Computed values

When NiCoO₅P in Imma, no. 74 is calculated with r²SCAN, the net magnetization is 0.00 μB/atom.
When TaLiAs₂ in I4̄2d, no. 122 is calculated with r²SCAN+rVV10, the net magnetization is 0.00 μB/atom.
When AgHF₃ in Pnma, no. 62 is calculated with r²SCAN, the net magnetization is 0.00 μB/atom.
We ran r²SCAN on Na3NbO4 in P21 and found that its net magnetization is 0.00 μB/atom.
We ran r²SCAN+rVV10 on TlSbSe₂ in P2₁/m, no. 11 and found that its net magnetization is 0.00 μB/atom.
When ZnCsN in Cmcm, no. 63 is calculated with r²SCAN, the net magnetization is 0.00 μB/atom.
When NaInSn in Pnma is calculated with r²SCAN, the net magnetization is 0.00 μB/atom.
When AgMg₅ in P6₃/mmc, no. 194 is calculated with r²SCAN, the net magnetization is 0.00 μB/atom.
When Ru₂MnO₆ in P6₃/mcm, no. 193 is calculated with r²SCAN+U, the net magnetization is 0.11 μB/atom.
We ran r²SCAN+U on VLi₂IO₇ in P1̄, no. 2 and found that its net magnetization is 0.00 μB/atom.
We ran r²SCAN on CsCl-type AlPd and found that its net magnetization is 0.00 μB/atom.
We ran r²SCAN+rVV10 on Be₄CsSbAs₂ in P4/mmm, no. 123 and found that its net magnetization is 0.00 μB/atom.
We ran r²SCAN+U on RbFeF3 in Cmmm and found that its net magnetization is 0.00 μB/atom. As measured, RbFeF3 (phase not stated) has a saturation moment per atom of 0.103 μB (1.46 K, weak spontaneous moment).
When Au₅KCs₄ in R3̄m, no. 166 is calculated with GGA-PBE, the net magnetization is 0.00 μB/atom.
When FeZr₆Sb₂ in P6̄2m, no. 189 is calculated with r²SCAN, the net magnetization is 0.00 μB/atom.
We ran r²SCAN on Ir₅NiNb₂ in P4/mmm, no. 123 and found that its net magnetization is 0.00 μB/atom.
We ran r²SCAN+rVV10 on Tl3BaInTe3 in Fmm2 and found that its net magnetization is 0.00 μB/atom.
When Ag₇F₅ in P1̄, no. 2 is calculated with HSE, the net magnetization is 0.00 μB/atom.
When SnZnY in P6̄m2, no. 187 is calculated with r²SCAN, the net magnetization is 0.00 μB/atom.
When NaAlH₄ (sodium alanate) in C2/m, no. 12 is calculated with GGA-PBE, the net magnetization is 0.00 μB/atom.
When PbGeF₈ in C2/m, no. 12 is calculated with r²SCAN, the net magnetization is 0.00 μB/atom.
We ran HSEsol on AlNaSe₂ in I4/mcm, no. 140 and found that its net magnetization is 0.00 μB/atom.
When Ni₃Mn₄As₄ in P4̄3m, no. 215 is calculated with r²SCAN, the net magnetization is 1.47 μB/atom.
We ran GGA-PBEsol on ThIn in I41/amd and found that its net magnetization is 0.00 μB/atom.